Calculations on RuO4 adsorbed on a full inhibitor layer of butyl(dimethylamino)dimethylsilane (bound by SiMe2(nBu)(NMe2) → SiC8H20N* + ½ H2; 1.3 per nm²), less one molecule per cell, on Cu (111), bare (A = 1.48 nm² per cell) with transition-state theory on optB88-vdW//r2SCAN+rVV10 (remark: not checked against measurements; a better pose may have been missed; with estimated vibrations) yield an Arrhenius desorption activation energy of the intact molecule at 250 °C of 2.94 eV, a 150 °C rate constant for desorption as the intact molecule, as log10(k/s⁻¹) of -18.0, a 250 °C rate constant for desorption as the intact molecule, as log10(k/s⁻¹) of -11.3 and a 350 °C rate constant for desorption as the intact molecule, as log10(k/s⁻¹) of -6.8.

With transition-state theory on optB88-vdW//r2SCAN+rVV10, we obtain for the reaction Cl* + MoF6 → F* + MoF5Cl on Cl- and NH-capped β-Si3N4(0001) (6.0 and 6.0 sites/nm², respectively) (1.50 nm² surface unit cell, gas-phase pressure of 10 Pa) (remark: r2SCAN+rVV10 missed its lab check on sticking probabilities; with estimated vibrations) a log10 of the net rate per site in s⁻¹ at 150 °C, ignoring competing reactions of -18.3, a log10 of the net rate per site in s⁻¹ at 250 °C, ignoring competing reactions of -14.9, a log10 of the net rate per site in s⁻¹ at 350 °C, ignoring competing reactions of -12.5 and a log10 of the net rate per site in s⁻¹ at 450 °C, ignoring competing reactions of -10.8.

Calculations on the reaction N-H* + HfCl4 → N-HfCl3* + HCl on aminated monoclinic HfO2(001), with 3.8 bridging NH2 and 3.8 bridging OH per nm² (1.06 nm² cell) with HSE06-D3(BJ)//r2SCAN+rVV10 (remark: r2SCAN+rVV10 missed its lab check on barriers; the slab has a lower form) yield an activation barrier from the adsorbed state of 1.47 eV and a saddle-point energy relative to the isolated reactants of -1.18 eV.

Calculations on the reaction C8H17S* → C8H17* + S* at a full inhibitor layer of 1-octanethiol (bound by OctSH → C8H17S* + ½ H2; 5.9 per nm²) on bare Mo(110) (1.54 nm² cell) with transition-state theory on rev-vdW-DF2//r2SCAN+rVV10 (remark: r2SCAN+rVV10 missed its lab check on layers' densities and losses; the products may lie far above their lowest places; with estimated vibrations) yield a log10(k_−1/s⁻¹) for the reverse step at 250 °C of 8.2.

With transition-state theory on r2SCAN+rVV10, we obtain for (tert-butylimido)tris(dimethylamido)tantalum adsorbed on a full inhibitor layer of butanethiol (bound by BuSH → C4H9S* + ½ H2; 5.7 per nm²) on Ru (0001), bare (A = 1.57 nm² per cell) (remark: not checked against measurements; with estimated vibrations) a 150 °C rate constant for desorption as the intact molecule, as log10(k/s⁻¹) of 12.1.

Calculations on the reaction HfCp2Cl2 → Hf(C5H5)Cl2* + C5H5* (with further changes of bonds; HfCp2Cl2 = dichlorobis(cyclopentadienyl)hafnium) on amorphous RuO2 film on Ru(0001) bearing 3.8 OH/nm² (model of the native oxide on Ru) (A = 1.57 nm² per cell) with RPBE//r2SCAN+rVV10 (remark: r2SCAN+rVV10 missed its lab check on barriers; a lower path may exist; includes a rearrangement of the surface; its electronic state is in doubt; one patch of a glass that a learned potential made; other bonds change too) yield an activation barrier from the adsorbed state of 1.04 eV.

Calculations on the reaction Ru(dmbd)(CO)3 → RuC9H10O3* (in which its C bonds to the surface's O; Ru(dmbd)(CO)3 = tricarbonyl(2,3-dimethylbutadiene)ruthenium) on bare a-Al2O3 (A = 1.11 nm² per cell) with r2SCAN+rVV10 (remark: not checked against measurements; one patch of a glass that a learned potential made) yield an adsorbed-product state energy with respect to the isolated reactants of -1.37 eV.

With transition-state theory on r2SCAN+rVV10, we obtain for the reaction O-H* + Ru(EtCp)(NC4H4) → O-Ru(NC4H4)* + EtCpH (Ru(EtCp)(NC4H4) = (ethylcyclopentadienyl)(pyrrolyl)ruthenium) on amorphous WO3 with 4.1 OH per nm² (a model of tungsten's native oxide) (1.46 nm² cell, gas at 10 Pa) (remark: this method missed its lab check on sticking probabilities; a lower path may exist; one patch of a glass that a learned potential made) a log k (base 10, k in s⁻¹) for the surface reaction from the adsorbed state at 250 °C of -1.6.

With transition-state theory on r2SCAN+rVV10, we obtain for the reaction MoO2Cl2 → MoO2Cl* + Cl* at a full inhibitor layer of aniline (bound by aniline → C6H6N* + ½ H2; 3.9 per nm²), less one molecule per cell, on distorted bare cubic TaN(100) surface (1.54 nm² surface unit cell, gas-phase pressure of 10 Pa) (remark: not checked against measurements; from a constrained structure, not a true saddle; its electronic state is in doubt; the ideal slab's distortion is peculiar to this cell; with estimated vibrations) an Arrhenius Ea of the reaction from the adsorbed state at 400 °C of 0.90 eV, a lg(A/s⁻¹) for the forward reaction of the adsorbed reactant, T = 400 °C of 13.2, a log k (base 10, k in s⁻¹) for the surface reaction from the adsorbed state at 400 °C of 6.5, a log10(k_−1/s⁻¹) for the reverse step at 400 °C of 0.8 and a log10 of the reaction probability per impingement at T = 400 °C of 0.0.

Calculations on the reaction Mo(cht)(CO)2* + H2 → Mo(cht)(CO)(H2)* + CO on a-Ta2O5:OH (4.7 per nm²) with Mo(cht)(CO)2* from the Mo(cht)(CO)3 → Mo(cht)(CO)2* + CO step (A = 1.27 nm² per cell) with HSE06-D3(BJ)//r2SCAN+rVV10 (remark: not checked against measurements; one patch of a glass that a learned potential made; the ligand could probably leave far faster unaided; the slab has a lower form) yield an activation barrier from the adsorbed state of 1.81 eV and a saddle-point energy relative to the isolated reactants of 1.66 eV.

With transition-state theory on optB88-vdW//r2SCAN+rVV10, we obtain for H2 adsorbed on TiN(111), with a full layer of O in the places of the next N, and H on one O in three, carrying the product of O-H* + Ru(acac)2(CO)2 → O-Ru(acac)(CO)2* + Hacac (1.62 nm² cell) (remark: not checked against measurements; the precursor's own reaction is doubtful) a 150 °C rate constant for desorption as the intact molecule, as log10(k/s⁻¹) of 12.9, a 250 °C rate constant for desorption as the intact molecule, as log10(k/s⁻¹) of 12.9, a 350 °C rate constant for desorption as the intact molecule, as log10(k/s⁻¹) of 12.8 and a 450 °C rate constant for desorption as the intact molecule, as log10(k/s⁻¹) of 12.8.

Calculations on the reaction C4H7O2* + H2 → nPrCOOH + H* at a full inhibitor layer of butanoic acid (bound by nPrCOOH + OH* → C4H7O2* + H2O; 3.4 per nm²) on a-SiO2 (4.1 OH/nm²) (A = 1.45 nm² per cell) with r2SCAN+rVV10 (remark: this method missed its lab check on layers' densities and losses; one patch of a glass that a learned potential made; the slab has a lower form) yield an adsorbed-product state energy with respect to the isolated reactants of 0.59 eV, an overall energy change of reaction from isolated reactants to isolated products of 1.46 eV and a reaction energy for desorption of the gaseous product of 0.88 eV.

With rev-vdW-DF2//r2SCAN+rVV10, we obtain for the reaction MoCp2H2 → MoH(C5H5)2* + H* (MoCp2H2 = bis(cyclopentadienyl)dihydridomolybdenum) at a full inhibitor layer of butanethiol (bound by BuSH → C4H9S* + ½ H2; 6.1 per nm²) on W (110), bare (A = 1.48 nm² per cell) (remark: not checked against measurements; from a constrained structure, not a true saddle; other bonds change too; the inhibitors move aside, over an unknown barrier) a saddle-point energy relative to the isolated reactants of 7.15 eV, an activation barrier from the adsorbed state of 7.46 eV and a transition-state energy difference between the inhibited and uninhibited surfaces (inhibited − uninhibited, each at its best site) of 11.62 eV.

Calculations on the reaction [C6H6N]* + Ru(EtCp)2 → EtCp* + [C6H6N]Ru(EtCp) (Ru(EtCp)2 = bis(ethylcyclopentadienyl)ruthenium) at a full inhibitor layer of aniline (bound by aniline → C6H6N* + ½ H2; 4.3 per nm²) on bare NiAl(110) (0.92 nm² cell, gas at 10 Pa) with transition-state theory on r2SCAN+rVV10 (remark: not checked against measurements; a structure isn't fully relaxed; a surface atom is drawn up, over an unknown barrier; from a constrained structure, not a true saddle; with estimated vibrations) yield a lg(A/s⁻¹) for the forward reaction of the adsorbed reactant, T = 250 °C of 14.0 and a log k (base 10, k in s⁻¹) for the surface reaction from the adsorbed state at 250 °C of -39.1.

Calculations on the reaction O-[C3H9Si]* + MoCl5 → O-MoCl4* + [C3H9Si]Cl at a full inhibitor layer of (dimethylamino)trimethylsilane (bound by SiMe3(NMe2) + H* → SiC3H9* + C2H7N; 3.4 per nm²) on Si(100)-(2×1), with one OH and one H on each dimer, and every OH on the same side of the row (1.18 nm² cell) with optB88-vdW//r2SCAN+rVV10 (remark: not checked against measurements; an electron may have moved between the precursor and the surface; from a constrained structure, not a true saddle) yield a saddle-point energy relative to the isolated reactants of 3.83 eV and an activation barrier from the adsorbed state of 4.64 eV.

Calculations on the reaction Ru(chd)(CO)2* + H2 → RuH(chd)(CO)2* + H* (with that H on an atom that held the fragment) on amorphous MoO3 with 4.1 OH per nm² (a model of molybdenum's native oxide), carrying the product of Ru(chd)(CO)3 → Ru(chd)(CO)2* + CO (A = 1.46 nm² per cell) with optB88-vdW//r2SCAN+rVV10 (remark: not checked against measurements; one patch of a glass that a learned potential made; the precursor's own reaction is doubtful) yield an adsorbed-product state energy with respect to the isolated reactants of -0.44 eV.

Calculations on the reaction [C4H9S]* + MoO2Cl2 → Cl* + [C4H9S]MoO2Cl at a full inhibitor layer of butanethiol (bound by BuSH + OH* → C4H9S* + H2O; 5.8 per nm²) on hydroxylated hexagonal La2O3(0001) (10.0 OH/nm²) (A = 1.20 nm² per cell) with r2SCAN+rVV10 (remark: not checked against measurements; other bonds change too; the slab has a lower form; the surface has many forms, and lower ones may exist) yield an overall energy change of reaction from isolated reactants to isolated products of -0.24 eV.

With rev-vdW-DF2//r2SCAN+rVV10, we obtain for the reaction Ge-H* + MoOCl4 → Ge-MoOCl3* + HCl on OH/H-terminated Si0.5Ge0.5(100) (Si-OH and Ge-H on every dimer, alternating from side to side along the row) (A = 1.22 nm² per cell) (remark: r2SCAN+rVV10 missed its lab check on barriers; one random arrangement of the alloy) a saddle-point energy relative to the isolated reactants of -0.65 eV.

Calculations on the initial uptake of B2H6 with no inhibitor on (2×1)-reconstructed Si0.5Ge0.5(100) with every dimer atom capped by one H, versus a-SiO2 bearing 4.1 OH nm⁻² (precursor partial pressure 10 Pa) with transition-state theory on r2SCAN+rVV10 (no better than guessing on published processes) (remark: this method missed its lab check on sticking probabilities; first steps on ideal surfaces, not a film's selectivity; one patch of a glass that a learned potential made; the slab has a lower form; this approach missed its lab check on selectivity; uptake on H-terminated SiGe may be too low) yield a log10[R(H/SiGe)/R(SiO2)] at T = 400 °C of -2.7, a log10[R(H/SiGe)/R(SiO2)] at T = 500 °C of -2.2 and a log10[R(H/SiGe)/R(SiO2)] at T = 600 °C of -1.8.